Simulation summary

With r2SCAN-D4//ωB97X-D3(BJ), we obtain for the gas-phase reaction Hf(CH3O)(MeCp)2(CH3) + cyclo[CH2SiH2CH2SiH2] → Hf(CH2SiH2CH2SiH2OCH3)(MeCp)2(CH3) (second reactant: a molecular model of a carbosilane ring of two Si; surface modeled: a low-k organosilicate) (remark: not checked against measurements; part of the path wasn't followed, so the barrier may be higher) a ΔH‡(298 K) from separated reactants on the singlet surface of 80.2 kJ/mol. Calculations on the gas-phase protolysis Co(EtCp)2 + HI → Co(EtCp)I + EtCpH (EtCpH: 1-ethylcyclopentadiene) with ωB97M-V//ωB97X-D3(BJ) (remark: this method missed its lab check on activation energies) yield a transition-state enthalpy (298 K, doublet, step 1 of 2) relative to infinitely separated reactants of 51.9 kJ/mol. Calculations on the gas-phase ligand exchange Rh(hfac)(CO)2 + Si2H6 → RhH(CO)2 + CF3C(O)CHC(CF3)OSiH2SiH3 (hfac: hexafluoroacetylacetonate) with r2SCAN-D4//ωB97X-D3(BJ) (remark: not checked against measurements) yield a 298 K enthalpy of the transition structure for elementary step 2 of 2 on the singlet PES relative to infinitely separated reactants of 114.5 kJ/mol. With PW6B95-D3(BJ)//ωB97X-D3(BJ), we obtain for the gas-phase reaction of Mo(N(CH3)2)4 with SiH2Cl2 to form Mo(N(CH3)2)3(SiHCl2) and HN(CH3)2 (remark: not checked against measurements; part of the path wasn't followed, so the barrier may be higher) a 298 K enthalpy of the transition structure for elementary step 2 of 2 on the singlet PES relative to infinitely separated reactants of 85.4 kJ/mol. With r2SCAN-D4//ωB97X-D3(BJ), we obtain for the gas-phase abstraction reaction of HfI4 with SiCl3 to give HfI3 and SiCl3I (remark: the same calculation in ωB97M-V missed its lab check on activation energies; the saddle lies below the separated products; part of the path wasn't followed, so the barrier may be higher; strong spin-orbit coupling is left out) a transition-state enthalpy at 298 K (relative to the separated reactants, doublet path) of 18.7 kJ/mol. Calculations on the gas-phase silylation Rh(EtCp)(cod) + SiH4 → Rh(SiH3)(cod) + EtCpH (EtCpH: 1-ethylcyclopentadiene, cod: 1,5-cyclooctadiene) with ωB97M-V//ωB97X-D3(BJ) (remark: not checked against measurements; part of the path wasn't followed, so the barrier may be higher; a lower saddle may exist) yield a 298 K enthalpy of the transition structure for elementary step 1 of 2 on the singlet PES relative to infinitely separated reactants of 127.0 kJ/mol. Calculations on the gas-phase ligand exchange BBr3 + AlI3 → BBr2I + AlBrI2 with PBE0-D3(BJ)//ωB97X-D3(BJ) (remark: not checked against measurements) yield a 298 K enthalpy of the transition structure for elementary step 1 of 2 on the singlet PES relative to infinitely separated reactants of -26.1 kJ/mol. With r2SCAN-D4//ωB97X-D3(BJ), we obtain for the gas-phase protolysis Ru(CH3)Cp(CO)2 + HBr → RuCpBr(CO)2 + CH4 (remark: the same calculation in ωB97M-V missed its lab check on activation energies) a 298 K enthalpy of the transition structure for elementary step 2 of 2 on the singlet PES relative to infinitely separated reactants of 44.7 kJ/mol. Calculations on the gas-phase protolysis WHCp2F + HF → WCp2F2 + H2 with PW6B95-D3(BJ)//ωB97X-D3(BJ) (remark: the same calculation in ωB97M-V missed its lab check on activation energies; DFT didn't confirm the whole path; part of the path wasn't followed, so the barrier may be higher) yield a ΔH‡(298 K) from separated reactants on the singlet surface of 133.6 kJ/mol. Calculations on the gas-phase reaction Hf(CH3O)(MeCp)2(CH3) + cyclo[OSiH2OSiH2OSiH2] → Hf(OSiH2OSiH2OSiH2CH3)(CH3O)(MeCp)2 (second reactant: a molecular model of a siloxane ring of three Si; surface modeled: silica) with PBE0-D3(BJ)//ωB97X-D3(BJ) (remark: not checked against measurements; part of the path wasn't followed, so the barrier may be higher) yield a ΔH‡(298 K) from separated reactants on the singlet surface of 83.0 kJ/mol. With PBE0-D3(BJ)//ωB97X-D3(BJ), we obtain for the gas-phase protolysis Pt(MeCp)(CH3)Cl2 + HCl → Pt(MeCp)Cl3 + CH4 (remark: the same calculation in ωB97M-V missed its lab check on activation energies) a 298 K enthalpy of the transition structure for elementary step 2 of 2 on the singlet PES relative to infinitely separated reactants of 147.6 kJ/mol.